DFT results

| Compound | Space group | Theory | Result |
|---|---|---|---|
| PtIrNiTi | Pmmm | r²SCAN | interband imaginary permittivity ε″ at 0.5 eV 21; interband imaginary permittivity ε″ at 0.75 eV 26; interband imaginary permittivity ε″ at 1 eV 29; interband imaginary permittivity ε″ at 1.25 eV 35; interband imaginary permittivity ε″ at 1.5 eV 39; interband imaginary permittivity ε″ at 2 eV 51 |
| CaBaPBr | R3m | r2SCAN+rVV10 | average volume of barium atoms by Bader partitioning 28.8 Å³; average volume of calcium atoms by Bader partitioning 15.2 Å³; average volume of phosphorus atoms by Bader partitioning 40.6 Å³; average volume of bromine atoms by Bader partitioning 41.6 Å³ |